DFT results

interstitial H in amorphous InGaZnO4 of low density (4.75 g/cm³) / HISS (remark: a learned potential made the glass; not checked against measurements) / standard deviation over sites of the transition level (+1/-1, counting only the hydride at -1) 0.19 eV
vacant O site in amorphous Ga2O3 / HISS (remark: a learned potential made the glass; not checked against measurements) / standard deviation over sites of the transition level (+2/0) 0.40 eV / standard deviation over sites of the transition level (+2/0, after any downhill hop at each charge) 0.35 eV / standard deviation over sites of the transition level (+2/0, with both charges kept at one site) 0.37 eV